revPBE+D3(BJ) gives hcp Li (-3% [0001] uniaxial strain) (remark: doubtful: the k-mesh, or the interpolation on it, may be too coarse) an energy relative to the unstrained cell of 2.434 meV/atom and a uniaxial stress, positive in tension of -0.587 GPa.

MEAM (force field) predicts that 3C-SiC (space group F-43m) (+3% biaxial strain in the (110) plane, other dimensions held) has an energy relative to the unstrained cell of 30.12 meV/atom and a mean in-plane stress, positive in tension of 14.63 GPa.

MACE-MPA-0 (machine-learned potential) predicts that α-LiAlO2 (space group R-3m, no. 166) (+0.8% (11-20) biaxial strain) has an energy relative to the unstrained cell of 1.164 meV/atom and a mean in-plane stress, positive in tension of 2.760 GPa.

MACE-MPA-0 (machine-learned potential) predicts that rock-salt TaC (space group Fm-3m, no. 225) (-0.8% (001) biaxial strain) has an energy relative to the unstrained cell of 3.822 meV/atom and a mean in-plane stress, positive in tension of -6.981 GPa.